Simulation summary

With DFT (r2SCAN), we obtain for Sc2(TeO3)3 (Pnma, No. 62) an electrons per atom (filled shells, O 2p) of 5.0 and a band centre from the valence band top (filled shells, O 2p) of -2.89 eV.